Computed values

GGA-PBE run on monoclinic MgZn5O6 (space group #8), neutral Mg antisite on the Zn site (Mg_Zn) (site 5 of 5), cell size N_atoms = 24 finished: average outward relaxation of the first-neighbor shell around the defect = -0.019 Å, maximum change in position of a host atom = 0.029 Å
GGA-PBEsol run on orthorhombic ordered PdGe0.5Si0.5(100) slab (space group #31), 6.9 Å slab finished: work function φ = 4.56 eV
GGA-PBEsol run on tetragonal Ru3IrNi2Al6 (space group #99), substitutional Cu on the Ni site (Cu_Ni) (site 2 of 2), 1-in-4 replacement (remark: doubtful: the average over energy may be far from the value at the Fermi level itself, and can even change the other way) finished: density of states within about 0.4 eV of the Fermi energy = 0.359 states/eV per atom
PBE+D4 run on orthorhombic ordered Ga0.2Al0.8As (space group #44), neutral vacancy on the As sublattice (V_As) (next to 4 Al), 30-atom simulation cell, with respect to the elemental phases (remark: doubtful: it includes the strain energy of another functional's geometry) finished: formation energy E_f = 4.08 eV
SCAN run on trigonal AlIn2Ga9N12 (space group #157) (remark: doubtful: it includes the strain energy of another functional's geometry) finished: excess enthalpy over a mechanical mixture of P3m1 InGa3N4 and P3m1 AlGa3N4 = -10.78 meV/atom
r2SCAN+D3(BJ)-ATM run on monoclinic ordered Hf0.5Ti0.5O2(001) slab (space group #13), 5.1 Å slab finished: VBM depth below vacuum = 7.09 eV
SevenNet-0+D3(BJ) (machine-learned potential) run on rhombohedral MgCdSnGeO6 (space group #146) finished: c44 = 45.44 GPa, highest zone-center phonon frequency of the computed cell = 644.7 cm⁻¹, excess enthalpy over a mechanical mixture of R3 MgCdSn2O6 and R3 MgCdGe2O6 = 11.61 meV/atom, ν_H = 0.333, polycrystalline P-wave velocity = 6.148 km s⁻¹, transverse sound velocity v_t of the polycrystalline aggregate = 3.074 km s⁻¹
GGA-PBEsol run on hexagonal HfN (hafnium mononitride) (space group #194) (remark: doubtful) finished: average Fermi velocity = 5.044 10⁵ m/s